Simulation summary

DFT (PBE) run on Ba2AlSb [Amm2], neutral Ba vacancy (next to 4 Al, 8 Ba and 3 Sb), 32-atom cell finished: average outward movement of the atoms coordinating the defect site = -0.008 Å, largest atomic shift in the host crystal = 0.189 Å
r2SCAN+D3(BJ) run on tantalum tin selenide (TaSnSe4) [P-3m1, #164], neutral selenium vacancy defect (Vac_Se) (next to 3 Ta), 24 atoms/cell finished: average outward movement of the atoms coordinating the defect site = 0.428 Å, largest atomic shift in the host crystal = 0.486 Å
DFT (PBE) run on niobium vanadium nitride (NbVN2) [Pmma, #51], neutral nitrogen vacancy defect (Va_N) (next to 2 Nb and 4 V), 32 atoms/cell finished: average outward movement of the atoms coordinating the defect site = 0.026 Å, largest atomic shift in the host crystal = 0.063 Å
DFT (PBEsol) run on HfSiSe [P4/nmm, #129], neutral selenium vacancy defect (Vac_Se), biaxial ε∥ = -1% on (001), 24 atoms/cell finished: average outward movement of the atoms coordinating the defect site = -0.027 Å, largest atomic shift in the host crystal = 0.055 Å
DFT (PBE) run on B2 AlPd, neutral palladium vacancy defect (Vac_Pd), 32 atoms/cell finished: average outward movement of the atoms coordinating the defect site = -0.066 Å, largest atomic shift in the host crystal = 0.066 Å
r2SCAN meta-GGA run on ordered W0.125Mo0.875N [Pmm2, #25], neutral nitrogen vacancy defect (Vac_N) (site 4 of 4), 32 atoms/cell finished: average outward movement of the atoms coordinating the defect site = -0.020 Å, largest atomic shift in the host crystal = 0.043 Å
DFT (PBE) run on Ge2SiN4 [Cc, #9], neutral germanium vacancy defect (Vac_Ge) (site 2 of 2), 28 atoms/cell finished: average outward movement of the atoms coordinating the defect site = 0.064 Å, largest atomic shift in the host crystal = 0.171 Å
r2SCAN meta-GGA run on wurtzite MgTe [P63mc], neutral Te vacancy, 36-atom cell finished: average outward movement of the atoms coordinating the defect site = -0.352 Å, largest atomic shift in the host crystal = 0.465 Å
DFT (PBEsol) run on ZnMgGeO4 [Imma, #74], neutral magnesium vacancy defect (Vac_Mg), 28 atoms/cell finished: average outward movement of the atoms coordinating the defect site = 0.075 Å, largest atomic shift in the host crystal = 0.084 Å
DFT-LDA run on sodium silver selenide (NaAgSe) [P4/nmm, #129], neutral silver antisite on the sodium site (Ag_Na), 24 atoms/cell finished: average outward movement of the atoms coordinating the defect site = -0.036 Å, largest atomic shift in the host crystal = 0.150 Å
rVV10 run on Zr3Se4Te2 [P3m1], neutral Se vacancy (site 3 of 4), 36-atom cell finished: average outward movement of the atoms coordinating the defect site = 0.070 Å, largest atomic shift in the host crystal = 0.071 Å
PBE+D3(BJ) run on ordered HfS1.5Se0.5 [P3m1, #156], neutral sulfur antisite on the selenium site (S_Se), 24 atoms/cell finished: average outward movement of the atoms coordinating the defect site = -0.058 Å, largest atomic shift in the host crystal = 0.177 Å
r2SCAN meta-GGA run on TaSnS2 [P63/mmc], neutral Ta vacancy, 32-atom cell finished: average outward movement of the atoms coordinating the defect site = -0.004 Å, largest atomic shift in the host crystal = 0.118 Å
DFT (PBEsol) run on Al2NP [P3m1, #156], neutral aluminum vacancy defect (Vac_Al) (3-fold site), 36 atoms/cell finished: average outward movement of the atoms coordinating the defect site = 0.471 Å, largest atomic shift in the host crystal = 0.476 Å
DFT (PBEsol) run on MoFe2B4 [Immm], neutral B vacancy (5-fold site), 35-atom cell finished: average outward movement of the atoms coordinating the defect site = -0.047 Å, largest atomic shift in the host crystal = 0.081 Å
DFT (PBEsol) run on cadmium zinc selenide (CdZn2Se3) [P63mc, #186], neutral cadmium vacancy defect (Vac_Cd), 48 atoms/cell finished: average outward movement of the atoms coordinating the defect site = -0.283 Å, largest atomic shift in the host crystal = 0.301 Å
DFT (PBEsol) run on LiAl intermetallic [I41/amd, #141], neutral aluminum antisite on the lithium site (Al_Li), biaxial ε∥ = -0.75% on (001), 32 atoms/cell finished: average outward movement of the atoms coordinating the defect site = 0.014 Å, largest atomic shift in the host crystal = 0.029 Å
DFT (PBE) run on Ga2In3P3Sb2 [Cm, #8], neutral phosphorus antisite on the gallium site (P_Ga) (site 2 of 2), 30 atoms/cell finished: average outward movement of the atoms coordinating the defect site = 0.032 Å, largest atomic shift in the host crystal = 0.199 Å
DFT (PBE) run on lead tin selenide (Pb2SnSe3) [P-3m1, #164], neutral tin vacancy defect (Vac_Sn), 24 atoms/cell finished: average outward movement of the atoms coordinating the defect site = 0.025 Å, largest atomic shift in the host crystal = 0.117 Å
r2SCAN meta-GGA run on titanium tantalum silicide (TiTaSi2) [P-6m2, #187], neutral titanium vacancy defect (Vac_Ti), 36 atoms/cell finished: average outward movement of the atoms coordinating the defect site = -0.072 Å, largest atomic shift in the host crystal = 0.126 Å
DFT (PBEsol) run on scandium gallium aluminum nitride (ScGaAl6N8) [C2/m, #12], neutral aluminum vacancy defect (Vac_Al) (site 2 of 3), 48 atoms/cell finished: average outward movement of the atoms coordinating the defect site = 0.132 Å, largest atomic shift in the host crystal = 0.163 Å
r2SCAN meta-GGA run on Mg2Zr3O8 [P63mc], neutral Zr vacancy, 26-atom cell finished: average outward movement of the atoms coordinating the defect site = 0.198 Å, largest atomic shift in the host crystal = 0.565 Å
r2SCAN meta-GGA run on ordered In0.5Ga0.5P [R-3m, #166], neutral phosphorus vacancy defect (Vac_P), 28 atoms/cell finished: average outward movement of the atoms coordinating the defect site = 0.198 Å, largest atomic shift in the host crystal = 0.250 Å
DFT-LDA run on indium lithium oxide (InLiO) [Cmmm, #65], neutral oxygen vacancy defect (Vac_O), 24-atom supercell, -0.8% in-plane biaxial strain, (110)-oriented in the ordered crystal's frame finished: average outward movement of the atoms coordinating the defect site = 0.152 Å, largest atomic shift in the host crystal = 0.209 Å